Computed values

CuPSe3 (P-31m) by PBEsol -> net magnetic moment μ 0.00 μB per atom
ordered Rb0.25K0.25Na0.5Br (R-3m), start: r²SCAN by GW (G₀W₀@r2SCAN) -> theoretical electronic band gap 7.22 eV
CaIrSi2 (Cmcm) by isotropic Eliashberg theory in PBEsol -> superconducting transition temperature from isotropic Eliashberg theory 2.8 K
TiAl2Ge (I4/mmm) by r2SCAN -> mean atomic volume 15.5 Å^3/atom
Zr2ZnGa3Al2 (I4mm) by PBEsol -> theoretical electronic band gap 0.00 eV
PbBiInSe3 (P3m1) by r2SCAN -> ρ 7.29 g/cm3, formation energy with respect to competing phases 80 meV per atom, cohesive energy (E_coh) 3.02 eV per atom
Sc2Ir6C (Fm-3m) by r2SCAN+rVV10 -> mean atomic volume 14.0 Å^3/atom
Th2N2BrF (R3m) by r2SCAN -> formation energy from the elements -2.64 eV per atom